First-principles data

PbGeAs2O8 (C2/m, monoclinic) by r2SCAN meta-GGA (remark: doubtful) → hole mass (harmonic mean over directions) 1.791 m_e
MnFe3PtNi3 (Imm2, orthorhombic), (001) plane strained biaxially by +1% by r2SCAN meta-GGA → net moment 1.92 μB per atom
Sr4AuCd3 (Pmm2) by vdW-DF2 → energy of formation -0.57 eV per atom
Pb2CdSn3S6 (C2/m, monoclinic) by r2SCAN meta-GGA → hole mass (harmonic mean over directions) 0.186 m_e
FeNi9Cu2 (P4/mmm), -2.4% uniaxial strain along [001] by r2SCAN meta-GGA → volume 10.7 Å³ per atom
SnGe6Si (Amm2, orthorhombic) by PBEsol0 → calculated band gap 0.77 eV
Au2CuZn (P4/mmm, tetragonal) by HSE06 hybrid DFT (remark: doubtful) → mean Fermi velocity 14.87 10⁵ m/s
Ta2W3Ga (Cmmm), on the lattice of Ta2W3Sn by BEEF-vdW → density of states within about 0.2 eV of the Fermi level 0.698 states/eV per atom